{"formula": "hydroxylated anatase TiO₂(001) at a terminal OH coverage of 4.7 nm⁻²", "case": "Ti atom (in C7H11NTi; bonded to N and 5 C, and to 2 O of the surface) of the adsorbed product of the step O-H* + O-Ti(C5H5)(NMe2)2* → (O)2Ti(C5H5)(NMe2)* + HNMe2 (earlier: TiCp(NMe2)3 binds at O-H and loses NMe2 as HNMe2), areal coverage of 0.78 per square nanometer", "xc": "r2SCAN+rVV10", "remark": "the real surface's full reconstruction is left out; the product may have lower forms", "length of the Ti–N bond [Å]": 1.90, "d_min(Ti–C) [Å]": 2.37, "longest Ti-C bond distance [Å]": 2.41, "Ti–O bond length to the surface [Å]": 1.85, "Δz above the uppermost heavy atom of the adsorbate-free surface [Å]": 1.3}